Simulation summary

r²SCAN predicts that ZrTa2WC4 in I-4m2 has a volume per atom of 11.3 Å³/atom.

r²SCAN gives substitutional I on the Se site (site 4 of 6) in TeSe3O in P1 (site fraction 1/18) an a-axis lattice constant of 4.284 Å, a unit cell dimension b of 6.347 Å, a lattice constant c of 11.10 Å, a mean dopant–neighbour distance over the 2 closest atoms of 3.210 Å and a volumetric strain based on volume per atom of 4.168 %.

MS-B86bl predicts that HgMg2Zn2SeTe4 in Cm (remark: doubtful: it includes the strain energy of another functional's geometry) has an enthalpy of mixing ΔH_mix from the R3m end members HgZn4SeTe4 and HgMg4SeTe4 of 9.704 meV per atom.

PET-MAD-S 1.6 (machine-learned potential) gives substitutional Au on the Zn site in chalcopyrite zinc silicon arsenide (site fraction 1/16) a substitutional energy of 1.29 eV.

r²SCAN predicts that TaPd14Cu in P4/mmm has an a-axis lattice constant of 5.546 Å and a lattice constant c of 7.721 Å.

HSE06 gives the (110) surface of MnCu3Al4 in P4/mmm (10.3 Å film) a net spin moment of 0.43 μ_B/atom.

SevenNet-l3i5 (machine-learned potential) predicts that Ni2CuAl2 in P3m1 has a C44 of 39.62 GPa, a Poisson's ratio νH in the Hill approximation of 0.356, an isotropic aggregate VP of 5.936 km/s, a transverse elastic wave velocity in the polycrystal of 2.804 km/s and a ΘD (elastic) of 394.8 K.

GAM predicts that the neutral Tl vacancy in thallium(I) periodate (TlIO4) in I4_1/a (24-atom supercell, referenced to the pure elements) has a defect formation enthalpy ΔHf of 3.87 eV.

BEEF-vdW predicts that substitutional Br on the S site in NiRh2S4 in I4_1/amd (site fraction 1/16) has a density of states within about 0.4 eV of the Fermi energy of 0.614 states/eV per atom.

r²SCAN gives YLu3Sc4In2N10 in C2 (remark: doubtful) a CBM effective mass of 0.40 m_0.

r²SCAN gives substitutional Pb on the Sb site in Y3Sb2S in P-3m1 (site fraction 1/8) a density of states within about 0.4 eV of the Fermi energy of 0.269 states/eV per atom.

HSE06 predicts that a (010)-oriented Ag5Cu surface in Cm (7.1 Å thick) (remark: doubtful: it includes the strain energy of another functional's geometry) has a surface formation energy of 0.94 J/m^2.

LDA predicts that neutral Ga on the Ag site in BaAgGa3 in I4mm (25-atom supercell, referenced to the pure elements) (remark: doubtful: it includes the strain energy of another functional's geometry) has a defect formation enthalpy ΔHf of -0.45 eV.

BEEF-vdW gives a (100)-oriented Ir3Co surface in Imm2 (8.1 Å thick) a density of states within about 0.2 eV of the Fermi energy of 1.565 states/eV per atom, a spin polarization P close to the Fermi level of -16.76 % and a maximum atom-resolved spin moment of 1.715 μ_B.

PBEsol gives K4Bi3SbS4Se4 in Cm a ΔEf of -0.78 eV per atom.

PBEsol predicts that a (100)-oriented Sr4BiTe2Br surface in I4/mmm (9.9 Å thick) has an ionisation energy of 3.56 eV.

HISS predicts that Y6In2NO in Fm-3m has a Poisson's ratio νH in the Hill approximation of 0.207.

HSE06 gives MgIn2 in C2/c a density of states within about 0.4 eV of the Fermi energy of 0.359 states/eV per atom.

PBEsol gives the (10-10) surface of β-Cr2N in P-31m (16.3 Å film) a vacuum work function of 4.41 eV. Experiment gives Cr2N (P-31m) a work function of 3.45 eV (film, 298 K, ion-plasma coating on steel, glow-discharge cleaned, contact potential difference).

PBEsol gives a (100)-oriented CaScSe2 surface in P4/nmm (7.9 Å thick) a surface formation energy of 0.85 J/m^2.

PBEsol gives a (100)-oriented FeCoHfSi2 surface in I-4m2 (5.6 Å thick) a density of states within about 0.2 eV of the Fermi energy of 0.807 states/eV per atom.

DD-r2SCANH predicts that P substituting for S (next to 3 Bi) in ScBiS3 in P21/m (1 in 24) has a calculated widest band gap in the vicinity of the Fermi level of 1.468 eV, a calculated electronic gap between occupied and empty levels of 1.468 eV, a total magnetization of the cell of 1 μ_B and a maximum atom-resolved spin moment of 0.352 μ_B.

PBEsol gives Pd3Zn2Al2 in R-3m a density of states within about 0.2 eV of the Fermi energy of 0.255 states/eV per atom.

r2SCAN+D3(BJ) gives a sheet of Mo3Re2S7Te3 in Cm (2 layers) an average nearest-neighbor distance ⟨dNN⟩ of 2.437 Å, a vertical distance between the top and bottom atoms of 10.28 Å and a mean interlayer d-spacing of 6.599 Å.